PBEsol ΔSCF on r2SCAN+rVV10 geometries gives a surface Hf atom (bonded to 6 O; 0.9 Å below the adsorbate-free surface's top heavy atom) beside reacted SiHMe3 (split into C3H9Si (on Hf and O) and H (on Hf)) on HfO₂(001) (monoclinic, clean surface) (surface concentration Γ = 0.95 nm⁻²) (remark: its lab check passed, but had no case like this; the surface is metastable, as it has a lower form; its calibration, in a metal, may not carry over; other products may be lower; less sure for a transition metal in a compound) a core-level Hf 4f7/2 binding energy (from the vacuum level of the adsorbate-free surface, calibrated to one measured line) of 21.72 eV.